Simulation summary

Crystal	Space group	Functional	Mixing energy relative to Cd3HgS2Se2 and Mg3HgS2Se2 in the Pmm2 structure [meV/atom]
monoclinic MgCd2HgS2Se2	Pm	r2SCAN+D4	1.235